## cubic InNNb<sub>3</sub> in Pm-3m, cubic
GGA-PBEsol results
incompressibility: 208 GPa

## hexagonal Os<sub>7</sub>Pr<sub>23</sub>Tl<sub>4</sub> in P6<sub>3</sub>mc, hexagonal
r²SCAN results
min. plasma freq. over all directions: 0.76 eV
highest Drude plasma frequency along any direction: 1.00 eV
intraband plasma frequency for a-axis polarisation: 0.76 eV
Drude plasma frequency for E ∥ b: 0.76 eV
plasma energy along the c direction: 1.00 eV
Fermi velocity: 0.93 10⁵ m/s

## trigonal As<sub>3</sub>Na<sub>13</sub>Sc<sub>2</sub> in P-3m1, trigonal, spin-orbit: if heavy
phonons alone in r2SCAN, at 300 K results
resistivity due to phonon scattering at 300 K, calculated with the r2SCAN functional and any correction for spin-orbit interaction: 9.20 μΩ·cm
electron mean free path λ at 300 K (r2SCAN, with any SOC correction): 24.0 nm

## trigonal H<sub>2</sub>SSiTh<sub>2</sub> in P-3m1, trigonal
HSE results
theoretical bandgap: 0.49 eV

## NiAlSi in Ima2
r²SCAN results
modulus of elasticity in shear: 76 GPa
Young's modulus: 195 GPa

## cubic AlBBe in F-43m, cubic
r2SCAN+rVV10 results
D<sub>calc</sub>: 2.57 g/cc
energy above the convex hull of competing phases: -31 meV per atom
cohesive energy per atom: 4.73 eV atom⁻¹
total DOS at the Fermi energy: 0.02 per eV per atom

## LiC6 in P6/mmm
r²SCAN results
modulus of elasticity in shear: 126 GPa
Young's modulus: 301 GPa

## cubic Ba<sub>7</sub>O<sub>24</sub>Ru<sub>8</sub> in Pm-3m, cubic, double counting: following, bands: r2scan, kelvin: 600
r2SCAN+DMFT at 600 K results
sensitivity of the electrical resistivity to a factor-of-ten decrease in the assumed scattering rate: 22 %
electronic contribution to the thermal conductivity of the paramagnetic phase at 600 K (DMFT): 6.7 W/(m K)

## triclinic F<sub>7</sub>PSi in P1, triclinic, (101) face
r2SCAN+rVV10 results
surface formation energy: 0.09 J m⁻²

## Sr6CaBi2F10 in Cmmm, (111) surface
r²SCAN results
surface formation energy: 0.60 J m⁻²

## VRu2Rh8Ir in I4/mmm
r2SCAN, for the best-conducting or the mean polarisation results
lowest plasmon resonance energy (max-conductivity or avg. polarization): 9.46 eV

## orthorhombic In<sub>3</sub>SbTe<sub>2</sub> in Immm, orthorhombic
r2SCAN+rVV10, for the best-conducting or the mean polarisation results
remark: above a zero of ε1 at 1.39 eV that is too damped to count
lowest plasmon resonance energy (max-conductivity or avg. polarization): 14.10 eV

## monoclinic NbTe2 in C2/m, (20-1) surface
r2SCAN+rVV10 results
surface formation energy: 0.24 J m⁻²

## trigonal GaMg<sub>6</sub>Si<sub>2</sub> in P-3m1, trigonal
r²SCAN results
average volume per atom: 21.5 Å^3/atom

## tetragonal Ni<sub>2</sub>Si<sub>2</sub>Y in I4/mmm, tetragonal, (001) face, no spin
r²SCAN results
surface formation energy: 1.89 J m⁻²

## ScBe2 in P6/mmm, (10-11) surface
r²SCAN results
surface formation energy: 1.36 J m⁻²

## tetragonal As<sub>2</sub>CdGe<sub>3</sub>P<sub>4</sub>Zn<sub>2</sub> in I-42d, tetragonal, wavelength: 670, thickness: 2000, diameter: 20, bias: 3, gap: HSE06, bands: semilocal
a photodiode's simulation (drift-diffusion, with HSE06's gap and AMSET on r2SCAN's bands) results
bandwidth (BW) as a photodiode: 36.84 GHz
QE (λ = 670 nm): 99 %
bandwidth-efficiency product: 36.57 GHz
photocurrent density at saturation: 5208.3 A/cm²

## tetragonal SiTe<sub>2</sub> in I-42d, tetragonal
r2SCAN+rVV10 results
theoretical minimum direct band gap: 1.72 eV

## cubic As<sub>6</sub>Ir<sub>7</sub>Lu<sub>4</sub> in Im-3m, cubic
r2SCAN, with independent particles results
film k at 365 nm: 2.27
365 nm refractive index (RI) of the film: 2.98

## rhombohedral S<sub>3</sub>Sc<sub>4</sub> in R-3m, rhombohedral
r²SCAN results
formation energy: -1.79 eV atom⁻¹

## tetragonal PSi<sub>9</sub>W<sub>5</sub> in I4mm, tetragonal
r²SCAN results
theoretical bandgap: 0.00 eV

## Ti4Fe5Sb4 in P-43m, double counting: fixed, bands: r2scan, kelvin: 600
r2SCAN+DMFT at 600 K with a fixed double counting, paramagnetic, with an assumed rate for phonons results
remark: with mostly assumed scattering
DMFT resistivity at 600 K: 183 μΩ·cm

## CaNiGe2 in Cmcm
r²SCAN results
incompressibility: 85 GPa

## orthorhombic Cs<sub>2</sub>LiO<sub>4</sub>P in Cmc2<sub>1</sub>, orthorhombic
HSE results
theoretical bandgap: 6.29 eV

## β-GaLiO<sub>2</sub>
r²SCAN results
formation energy: -2.22 eV atom⁻¹

## tetragonal As<sub>3</sub>CsSiZn<sub>2</sub> in P4<sub>2</sub>/mmc, tetragonal
r²SCAN results
formation energy: -0.36 eV atom⁻¹

## tetragonal As<sub>4</sub>Ga<sub>2</sub>SiZn in I-4, tetragonal
r²SCAN results
D<sub>calc</sub>: 5.00 g/cc
energy above the convex hull of competing phases: 10 meV per atom
cohesive energy per atom: 3.27 eV atom⁻¹

## cubic Hf<sub>3</sub>MgN<sub>4</sub> in Pm-3m, cubic
a learned potential, on a structure that the potential relaxed and DFT didn't results
MLIP-relaxed volume (no DFT relaxation): 11.25 Å^3/atom
MLIP formation energy (MLIP-relaxed structure, no DFT relaxation): -1.799 eV atom⁻¹
energy relative to competing phases from a machine-learning potential, on a geometry optimized with the potential but not with DFT: -21 meV per atom

## Bi2Te in P-3m1
r2SCAN+rVV10 results
average volume per atom: 33.4 Å^3/atom

## tetragonal Re<sub>2</sub>Zr<sub>13</sub> in I4/m, tetragonal
r²SCAN results
D<sub>calc</sub>: 7.89 g/cc
energy above the convex hull of competing phases: 43 meV per atom
cohesive energy per atom: 5.99 eV atom⁻¹
total DOS at the Fermi energy: 1.20 per eV per atom

## monoclinic BiLa<sub>2</sub>O<sub>12</sub>V<sub>3</sub> in C2/c, monoclinic, temperature: 300
HSE results
lattice part of the thermal conductivity parallel to c at 300 K (Boltzmann transport theory, HSE06 hybrid DFT): 1.41 W/(m K)

## chalcopyrite BCuSe<sub>2</sub>
r²SCAN results
D<sub>calc</sub>: 5.71 g/cc
energy above the convex hull of competing phases: 42 meV per atom
cohesive energy per atom: 3.97 eV atom⁻¹